Computed values

Formula, Symmetry, Theory, Remark, Mixing enthalpy with respect to Fm-3m Cs2CoF6 and Fm-3m Cs2CoCl6 [meV atom⁻¹]
Cs2CoCl5F, "I4mm, No. 107", WC, doubtful: it includes the strain energy of another functional's geometry, 13.59